First-principles data

We ran r2SCAN+rVV10 on an Al atom (in CH3Al; bonded to C, and to 3 Co of the surface) of reacted AlMeCl2 (split into CH3Al (on Co) and 2 × Cl (on Co)) on Co(0001) (clean surface) (surface coverage 1.19 nm⁻²) (remark: other products may be lower) and found that its d(Al–C) is 1.94 angstrom, its shortest Al–Co bond length to the surface is 2.41 angstrom, its longest adsorbate–surface Al–Co bond is 2.43 angstrom and its z − z(top heavy atom of the adsorbate-free surface) is 1.9 angstrom.
We ran r2SCAN+rVV10 on an Al atom (in CH3AlCl; bonded to C and Cl, and to 3 O of the surface) of the adsorbed product of the step O-H* + AlMe2Cl → O-AlMeCl* + CH4 on hydroxylated monoclinic ZrO2(001) surface (7.5 bridging OH/nm²) (surface coverage 0.93 nm⁻²) (remark: the product may have lower forms) and found that its d(Al–C) is 1.96 angstrom, its d(Al–Cl) is 2.38 angstrom, its shortest Al–O bond length to the surface is 1.82 angstrom, its longest adsorbate–surface Al–O bond is 1.96 angstrom and its z − z(top heavy atom of the adsorbate-free surface) is 0.7 angstrom.